Formula, Symmetry, Case, Method, Remark, net p-electron spin within the atom's projector augmented-wave sphere [electrons]
baddeleyite-type HfO₂, -, "Ca(Hf)-Ti(Hf) associate, charge -1, spin 1/2, about C1 symmetry, nucleus: O with 1 Ti at 1.87 Å, 1 Hf at 2.12 Å and 1 Ca at 2.53 Å, 2.16 Å from the atom with the most spin", hybrid DFT (HSE06), this charge is never the stable one, 0.344
monoclinic ZrO2, P21/c, "Ga on Zr's site next to Si on Zr's site, charge 0, spin 1/2, about C1 symmetry, nucleus: O with 1 O at 2.13 Å and 3 Zr at 2.16 to 2.22 Å, with the most spin", hybrid DFT (HSE06), "a lower, rearranged state exists", 0.488